First-principles data

PBEsol run on Y2TiCu6 (P6/mmm, no. 191) (remark: doubtful) finished: density of states N(E) averaged over approximately EF ± 0.2 eV = 0.860 states/eV per atom
r²SCAN run on MgBi2O4 (C2/m, no. 12) finished: computed minimum vertical band gap = 2.550 eV
PBEsol run on IrNi3Ti6Al2 (P3m1, no. 156) finished: density of states N(E) averaged over approximately EF ± 0.4 eV = 0.950 states/eV per atom, spin polarization P close to the Fermi level = 3.69 %, maximum atom-resolved spin moment = 0.212 μ_B
rev-vdW-DF2 run on V2Se3Te (P-6m2) finished: atomic volume = 21.2 Å³/atom
MACE-MPA-0 (machine-learned potential) run on Ti3Ru2Ga3 (P-62m) finished: atomic volume = 15.5 Å³/atom
HSE06 run on Cs2ScAgH6 (Fm-3m, no. 225) finished: E_form = -0.16 eV/atom
revM11 run on SrRhO6Br (P312, no. 149) finished: computed minimum vertical band gap = 7.777 eV
MACE-MPA-0 (machine-learned potential) run on Mo2Nb2CN (P3m1, no. 156) finished: elastic stiffness coefficient c44 = 58.09 GPa, ν (Hill average) = 0.361, longitudinal wave speed cL in a polycrystal = 6.709 km/s, polycrystalline transverse sound velocity = 3.128 km/s, Debye temperature ΘD from the average sound velocity = 444.3 K
r²SCAN run on Ti4O5 (I4/m, no. 87), +1% biaxial strain in the (100) plane finished: density of states N(E) averaged over approximately EF ± 0.2 eV = 0.452 states/eV per atom, energy difference ΔE with respect to the unstrained lattice = 2.744 meV per atom, mean in-plane normal stress in the tension-positive convention = 4.224 GPa
r²SCAN run on Ga2BP2As (I-4m2, no. 119), on the lattice of Al2BP2As finished: polycrystalline shear modulus in the Voigt-Reuss-Hill approximation = 67.21 GPa, Hill-averaged Young's modulus = 163.3 GPa, elastic stiffness coefficient c11 = 191.9 GPa, elastic stiffness coefficient c12 = 29.75 GPa, elastic stiffness coefficient c13 = 58.34 GPa
PBEsol run on Fe3CoMn2 (C2/m), +1.6% biaxial strain in the (001) plane, other dimensions held (remark: doubtful) finished: net magnetization = 0.19 Bohr magnetons per atom
HSE06 run on Zr3AlO (Cmcm, no. 63), +0.5% biaxial strain in the (001) plane finished: computed energy gap = 0.00 eV